Calculated properties

- Rh (space group Fm-3m): r2SCAN + transition-state theory with r2SCAN vibrations (remark: this method missed its lab check on diffusion in compounds, but not in pure metals) Arrhenius activation energy at 300 °C of the net-transport (not tracer) diffusivity of Rh 3.70 eV, log10 of the net-transport (not tracer) diffusivity of Rh in cm²/s at 100 °C -49.7, log10 of the net-transport (not tracer) diffusivity of Rh in cm²/s at 300 °C -32.3, log10 of the net-transport (not tracer) diffusivity of Rh in cm²/s at 400 °C -27.4, prefactor of the net-transport (not tracer) diffusivity of Rh 2 cm²/s, activation volume of the net-transport (not tracer) diffusivity of Rh 0.86 atomic volumes
- RhSi (space group P2_13), ideal stoichiometry: PBEsol + transition-state theory with r2SCAN vibrations (remark: the same calculation in r2SCAN missed its lab check on diffusion in compounds; a lower path may exist) Arrhenius activation energy at 300 °C of the net-transport (not tracer) diffusivity of Rh 3.75 eV, log10 of the net-transport (not tracer) diffusivity of Rh in cm²/s at 100 °C -50.6, log10 of the net-transport (not tracer) diffusivity of Rh in cm²/s at 300 °C -32.9, log10 of the net-transport (not tracer) diffusivity of Rh in cm²/s at 400 °C -28.0
- Rh2Si (space group Pnma), 0.2 at% Rh above stoichiometry: RPBE + transition-state theory with r2SCAN vibrations (remark: the same calculation in r2SCAN missed its lab check on diffusion in compounds; a lower path may exist) Arrhenius activation energy at 300 °C of the net-transport (not tracer) diffusivity of Rh (along a) 3.16 eV, log10 of the net-transport (not tracer) diffusivity of Rh in cm²/s at 100 °C (along a) -41.9, log10 of the net-transport (not tracer) diffusivity of Rh in cm²/s at 300 °C (along a) -27.6, log10 of the net-transport (not tracer) diffusivity of Rh in cm²/s at 400 °C (along a) -23.5
- RhAl (space group Pm-3m), 0.2 at% Al above stoichiometry: r2SCAN + transition-state theory with r2SCAN vibrations (remark: this method missed its lab check on diffusion in compounds; a lower path may exist) Arrhenius activation energy at 300 °C of the net-transport (not tracer) diffusivity of Rh 3.57 eV, log10 of the net-transport (not tracer) diffusivity of Rh in cm²/s at 100 °C -50.5, log10 of the net-transport (not tracer) diffusivity of Rh in cm²/s at 300 °C -33.7, log10 of the net-transport (not tracer) diffusivity of Rh in cm²/s at 400 °C -29.0, prefactor of the net-transport (not tracer) diffusivity of Rh 0.005 cm²/s, activation volume of the net-transport (not tracer) diffusivity of Rh 0.49 atomic volumes